Computed values

Within r2SCAN+rVV10, a free-standing (001) nanosheet of β-Ga2O3 (C2/m) containing 6 layers of cations (indexed on a 12.2 × 3.0 × 5.8 Å cell, 2×1 cell, with 5 H2O taken up on each face per 37 Å² cell) (remark: not checked against measurements) is found to have an energy relative to the bulk β (C2/m) phase and free H2O at 0 K of -215.0 meV per cation.